Formula & Space group & Theory & Directionally averaged resistivity–mean free path product [10⁻¹⁶ Ω m²] & Basal-plane resistivity scaling figure of merit (ρ$_{0λ}$) [10⁻¹⁶ Ω m²] & c-axis resistivity scaling figure of merit (ρ$_{0λ}$) [10⁻¹⁶ Ω m²] & ν$_H$ & Aggregate compressional wave velocity V$_P$ [km/s] & Shear sound speed (polycrystalline) [km/s] \\
\hline
Nb2IrPd & P4/mmm & PBEsol & 6.696 & 5.959 & 8.894 & 0.310 & 5.438 & 2.852 \\